At the DFT (r2SCAN) level, Mn₂SiO₅ [No. 15] shows a bulk modulus B0 of 169 GPa. According to r2SCAN+rVV10, AlSbO₃S [No. 14] has a crystal density of 4.86 g/cc, a formation energy with respect to competing phases of 157 meV/atom and a cohesion energy of 4.92 eV/atom. According to PBEsol+DMFT at 600 K with a fixed double counting, paramagnetic, VAl4C4 [P21/m] (double counting: fixed, bands: pbesol, kelvin: 600) has a DMFT bandgap Eg in the PM phase of 0.0 eV, an effective mass enhancement from dynamical mean-field theory of 1.41, a coefficient of the T-linear electronic heat capacity per formula unit in DMFT of 15.3 mJ/(mol K²), a max. long-lived local moment mz (DMFT, PM phase) of 0.51 μ_B and a maximum DMFT instantaneous local moment √⟨m_z²⟩ of 1.85 μ_B. At the r2SCAN+rVV10 level, SnFeNiMgSe₄ [No. 59] shows a crystal density of 5.52 g/cc, a formation energy with respect to competing phases of 66 meV/atom, a cohesion energy of 3.85 eV/atom and a density of states at the Fermi level of 0.60 per eV per atom. According to r2SCAN+rVV10, the (102) facet of Ag₂SeO₃ [No. 14] has an E_surf of 0.59 J m-2. According to hybrid DFT (HSE06), Be₁₅SiB₂C₆ [No. 115] has a theoretical smallest valence-to-conduction band separation at the same k-point of 1.17 eV. At the DFT (r2SCAN) level, Ga₂Mg₃O₄ [No. 164] shows a formation energy per atom of -2.31 eV/atom. According to r2SCAN+rVV10, MgHoPS [No. 62] (nonmagnetic calculation) has a crystal density of 4.61 g/cc. According to DFT (r2SCAN), ScCo2Pt [I4/mmm] has a max. atomic moment of 1.82 μ_B, a magnetisation μ0M of 0.69 T, an absolute spin polarisation at the Fermi level of 53 % and a ferromagnetic stabilization energy relative to the lowest competing magnetic order of 32 meV per magnetic atom. According to DFT (r2SCAN), RuY₂O₆ [No. 2] has a magnetic moment of 0.00 Bohr magnetons per atom. At the r2SCAN+U level, Fe8Ti3O18 [P3] shows a shear modulus G of 87 GPa and a tensile modulus of 226 GPa. At the DFT (r2SCAN) level, Li3Be2(PO4)F4 [P-4] shows a formation energy per atom of -2.98 eV/atom.